When a Ga dopant on a Mg site (Ga_Mg) in MgZn2WN4 [I-42m] (1 out of 5) is calculated with HSE06, the calculated largest energy gap near the Fermi level is 3.553 eV and the calculated energy gap between occupied and unoccupied states is 0.000 eV.

We ran HSE06 on a (11-20)-oriented Mg2CdHgTe4 surface [P3m1] (d_slab = 6.9 Å) and found that its VBM depth below vacuum is 5.93 eV.

When a Fe dopant on a Ru site (Fe_Ru) in Sc3RuAl2 [P4/mmm] (1 out of 4) is calculated with PBEsol, the substitution energy E_sub is 1.04 eV.

When the (001) surface of Cs4RuO4 [I4/m] (8.8 Å film) is calculated with r2SCAN (remark: not the ground state), the CBM depth below vacuum is 1.61 eV.

When a neutral In interstitial in In3N2P [P1] (24-atom cell, from the pure elements) is calculated with r2SCAN, the ΔEf is 3.84 eV.

We ran r2SCAN on a neutral Ge-on-Cu antisite (Ge_Cu) (4-fold site) in Y2Cu3GaGe4 [P-4m2] (pure-element reservoirs, 30-atom supercell) and found that its ΔEf is 2.23 eV.

When Hf2ZrS4Se2 [Cm] is calculated with PET-OMat-S+D3(BJ) (machine-learned potential), the arithmetic mean of the Voigt and Reuss shear moduli is 26.27 GPa, the E_Hill is 63.97 GPa and the Hill-averaged Poisson ratio is 0.218.

When a Hf dopant on a Nb site (Hf_Nb) in Ca2LaNbO6 [R3] (1 out of 4) is calculated with HSE06 (remark: doubtful: the k-mesh, or the interpolation on it, may be too coarse), the calculated largest energy gap near the Fermi level is 3.677 eV and the calculated energy gap between occupied and unoccupied states is 1.645 eV.

We ran HSE06+D3 on C3N2H4I [C2/m] and found that its calculated E_gap is 3.86 eV.

We ran LC-ωPBE on CdZnO2 [P-4m2] and found that its calculated largest energy gap near the Fermi level is 6.644 eV and its calculated energy gap between occupied and unoccupied states is 6.644 eV.

When a neutral B vacancy in Ca3Ir2B [C2/c] (24-atom cell, from the pure elements) is calculated with PET-OMAD-S (machine-learned potential), the ΔEf is 1.32 eV.

When neutral interstitial Cu (Cu_i) in Mg2CdZn5O8 [R3m] (pure-element reservoirs, 48-atom supercell) is calculated with PBEsol, the ΔEf is 2.05 eV.